First-principles data

initially bare anatase TiO2(101), after adsorbing 1.7 HF per nm², 1.16 nm² cell / r2SCAN+rVV10 (remark: from a provisional projection) / pre-modification mean ICOHP of the back bonds to Ti that survive, at surface O that becomes bonded to 1 added H: -5.92 eV / post-modification mean ICOHP of surviving back bonds to Ti at surface O bonded to 1 added H: -3.71 eV